Calculated properties

compound	symmetry	case	functional	remark	surface energy per unit area [J/m^2]
MoPt4	I4/m	(100) surface plane, slab thickness = 9.3 Å	HSE06	doubtful: it includes the strain energy of another functional's geometry	2.69
WRu3CoSi5	P4mm	(110) surface plane, slab thickness = 4.1 Å	r2SCAN+rVV10	-	1.82
TaMoAs2	P-3m1	(10-10) surface plane, slab thickness = 5.7 Å	PBEsol	-	1.41
W3RuIr2	P4/mmm	(101) surface, 10.7 Å film	HISS	doubtful: it includes the strain energy of another functional's geometry	3.82
Ca2AlGeAs	P21/m	(010) surface plane, slab thickness = 12.7 Å	r2SCAN+rVV10	-	1.01
MgSi2O5	Cmcm	(001) surface, 9.6 Å film	r2SCAN+D3(BJ)-ATM	-	1.08
BeTl2SiTe4	I-42m	(100) surface plane, slab thickness = 12.5 Å	HSE06	-	0.14
CaBiO2Cl	P21/m	(010) surface plane, slab thickness = 6.1 Å	HSE06	-	0.56
Cu8Si	I4/mmm	(100) surface, 3.8 Å film	HSE06	doubtful: it includes the strain energy of another functional's geometry	1.50
FeRhPdZn	F-43m	(110) surface plane, slab thickness = 6.3 Å	MACE-MPA-0 (machine-learned potential)	-	1.49
Sr2Ag2In	C2/c	(010) surface, 6.1 Å film	PBEsol	-	0.72
CuPbAsO4	P-1	(010) surface plane, slab thickness = 11.4 Å	PBEsol	-	0.27
Sc2ZnAl	P4/mmm	(110) surface plane, slab thickness = 4.7 Å	PBEsol	-	1.48
Ag2Cu3	P4/mmm	(101) surface, 8.3 Å film	r2SCAN	-	1.43
MgHfZrAg	P4mm	(110) surface plane, slab thickness = 8.9 Å	HSE06	doubtful: it includes the strain energy of another functional's geometry	1.64
PdZnIn4	P4/mmm	(101) surface plane, slab thickness = 7.4 Å	r2SCAN+SOC	doubtful: it includes the strain energy of another functional's geometry	0.70
BaIrGaO6	P312	(11-20) surface plane, slab thickness = 10.4 Å	LDA	doubtful: it includes the strain energy of another functional's geometry	0.83
PtAg2Cu3	R3m	(11-20) surface plane, slab thickness = 5.4 Å	HSE06	doubtful: it includes the strain energy of another functional's geometry	1.31
A-type Gd2O3	-	(0001) surface plane, slab thickness = 5.8 Å	rigid-ion Morse (force field)	-	0.55
YPdBC	P4/nmm	(100) surface plane, slab thickness = 9.3 Å	HSE06	doubtful: it includes the strain energy of another functional's geometry	1.83
Mg2Zn3Ga4	Fmmm	(110) surface, 4.4 Å film	BEEF-vdW	doubtful: it includes the strain energy of another functional's geometry	0.57
RhPt4Al5	P4/m	(101) surface plane, slab thickness = 8.5 Å	LDA	doubtful: it includes the strain energy of another functional's geometry	2.00
IrSbTe	P213	(001) surface plane, slab thickness = 12.8 Å	vdW-DF-cx	doubtful: it includes the strain energy of another functional's geometry	1.32
HfZrAuAg	P4mm	(110) surface, 7.3 Å film	PBEsol	-	1.71